First-principles data

| Compound | Symmetry | System | Theory | Remark | Result | observed |
|---|---|---|---|---|---|---|
| NbFeSn₂O₆ | #123 | - | PBE | - | density of states within about 0.2 eV of the Fermi energy 0.344 states/eV per atom; degree of spin polarisation around EF -61.67 %; largest on-site spin moment 2.360 Bohr magnetons | - |
| CaF2-type cobalt disilicide | - | - | SCAN | - | density of states within about 0.2 eV of the Fermi energy 0.319 states/eV per atom; ⟨vF⟩ 7.975 10⁵ m/s; modulus of rigidity (Hill average) 63.02 GPa; E_Hill 170.8 GPa; c11 253.9 GPa; c12 167.5 GPa | Young's modulus 160 GPa, C11 225 GPa (single crystal, 298 K, ultrasonic), C12 138 GPa (single crystal, 298 K, ultrasonic) |
| MnFe7N2 | P4/mmm | - | RPBE | - | density of states within about 0.2 eV of the Fermi energy 0.797 states/eV per atom; degree of spin polarisation around EF -58.96 %; largest on-site spin moment 3.616 Bohr magnetons | - |
| HgCdSe₂ | #123 | initial structure: P4/mmm | r2SCAN | - | density of states within about 0.2 eV of the Fermi energy 0.297 states/eV per atom; ⟨vF⟩ 5.398 10⁵ m/s | - |
| NbHfN₂ | #187 | lattice parameters set to HfMoN₂ values | rSCAN | - | density of states within about 0.2 eV of the Fermi energy 0.303 states/eV per atom; ⟨vF⟩ 4.826 10⁵ m/s | - |
| Sb₂GaP₃ | #187 | - | WC | - | density of states within about 0.2 eV of the Fermi energy 0.346 states/eV per atom | - |
| NiPd₂Si₆ | #71 | - | PBE | - | density of states within about 0.2 eV of the Fermi energy 0.305 states/eV per atom | - |
| Si₅Ge₄Sn | #160 | -0.8% (0001) biaxial strain | rev-vdW-DF2 | - | density of states within about 0.2 eV of the Fermi energy 0.086 states/eV per atom | - |
| Zr₂HfCN₂ | #156 | - | PBEsol | - | density of states within about 0.2 eV of the Fermi energy 0.292 states/eV per atom | - |
| γ-MoC | P-6m2 | at 6 GPa | PBE | - | density of states within about 0.2 eV of the Fermi energy 0.212 states/eV per atom; ⟨vF⟩ 5.604 10⁵ m/s; Drude plasma energy ħω_p averaged over directions 4.235 eV; intraband plasma energy for polarisation parallel to the basal plane 4.391 eV; unscreened plasma frequency along c 3.903 eV; ρ0λ averaged over transport directions 16.34 10⁻¹⁶ Ω m² | - |
| TaWSSe3 | P3m1 | -1.2% biaxial strain in the (11-20) plane | r2SCAN+rVV10 | - | density of states within about 0.2 eV of the Fermi energy 0.406 states/eV per atom | - |
| SrZrNi4P4 | C2/m | at 9 GPa | revPBE | - | density of states within about 0.2 eV of the Fermi energy 0.313 states/eV per atom | - |
| WC-type vanadium(IV) carbide | - | -1% (0001) biaxial strain | PBEsol | - | density of states within about 0.2 eV of the Fermi energy 0.910 states/eV per atom; ⟨vF⟩ 2.599 10⁵ m/s; degree of spin polarisation around EF -11.92 %; largest on-site spin moment 0.433 Bohr magnetons; energy relative to the unstrained structure 3.332 meV per atom; average of the two in-plane principal stresses (tension taken as positive) -5.708 GPa | - |
| Pd₄Ba₂PSi₃ | #99 | - | PBE | doubtful: the k-mesh, or the interpolation on it, may be too coarse | density of states within about 0.2 eV of the Fermi energy 0.443 states/eV per atom | - |
| Sn₃AgAu | #5 | - | PBE | doubtful | density of states within about 0.2 eV of the Fermi energy 0.451 states/eV per atom | - |
| HfNiSi2 | P4/mmm | - | WC | - | density of states within about 0.2 eV of the Fermi energy 0.466 states/eV per atom | - |
| MoV₄Nb | #216 | - | PBE | doubtful | density of states within about 0.2 eV of the Fermi energy 0.573 states/eV per atom | - |
| Al₂CuRh | #10 | - | revPBE | - | density of states within about 0.2 eV of the Fermi energy 0.336 states/eV per atom; ⟨vF⟩ 6.951 10⁵ m/s | - |
| Nb₄CN₃ | #164 | -1.6% (112̄0) biaxial strain | LDA | - | density of states within about 0.2 eV of the Fermi energy 0.297 states/eV per atom | - |
| NbHfO₄ | #166 | - | PBEsol | - | density of states within about 0.2 eV of the Fermi energy 0.965 states/eV per atom | - |
| CeScSi-type TiGdGe | - | -1% (001) biaxial strain | PBEsol | - | density of states within about 0.2 eV of the Fermi energy 0.935 states/eV per atom; degree of spin polarisation around EF -11.09 %; largest on-site spin moment 7.027 Bohr magnetons; energy relative to the unstrained structure 2.523 meV per atom; average of the two in-plane principal stresses (tension taken as positive) -1.669 GPa | - |
| Ir2N | P63/mmc | - | RPBE | - | density of states within about 0.2 eV of the Fermi energy 0.936 states/eV per atom | - |
| AuSbPCl | P3m1 | on the lattice of AuSbAsCl | r2SCAN+rVV10 | doubtful | density of states within about 0.2 eV of the Fermi energy 0.354 states/eV per atom | - |
| PtSb | #225 | - | r2SCAN | - | density of states within about 0.2 eV of the Fermi energy 0.450 states/eV per atom; ⟨vF⟩ 12.11 10⁵ m/s; ΔE relative to P63/mmc 118.5 meV per atom | - |
| TaNbN | Cm | - | PBE | - | density of states within about 0.2 eV of the Fermi energy 0.376 states/eV per atom | - |
| NbSSe | - | 2D form, in-plane strain: +1%, biaxial | PBE | - | density of states within about 0.2 eV of the Fermi energy 0.961 states/eV per atom; energy relative to the unstrained structure 2.604 meV per atom; avg. in-plane σ2D (tension > 0) 1.266 N/m | - |
| Sn₅Ge₃ | #215 | +2.4% (001) biaxial strain | PBE | - | density of states within about 0.2 eV of the Fermi energy 0.093 states/eV per atom; energy relative to the unstrained structure 7.471 meV per atom; average of the two in-plane principal stresses (tension taken as positive) 1.482 GPa | - |
| Ru2Ni2SiGe3 | Pm | on the lattice of Co2Ni2SiGe3 | PBE | - | density of states within about 0.2 eV of the Fermi energy 0.321 states/eV per atom | - |
| β′-AgMg | - | under an applied pressure of 8 GPa | r2SCAN+rVV10 | - | density of states within about 0.2 eV of the Fermi energy 0.246 states/eV per atom; ⟨vF⟩ 14.04 10⁵ m/s | - |
| AlHgO₂ | #166 | under an applied pressure of 2 GPa | rVV10 | - | density of states within about 0.2 eV of the Fermi energy 0.360 states/eV per atom; ⟨vF⟩ 3.682 10⁵ m/s | - |
| Pt₃IrSi₄ | #6 | +2.4% (010) biaxial strain | SCAN | - | density of states within about 0.2 eV of the Fermi energy 0.229 states/eV per atom | - |
| Au₃Pd | #12 | +0.8% (100) biaxial strain | PBE | - | density of states within about 0.2 eV of the Fermi energy 0.347 states/eV per atom; average of the two in-plane principal stresses (tension taken as positive) 1.216 GPa | - |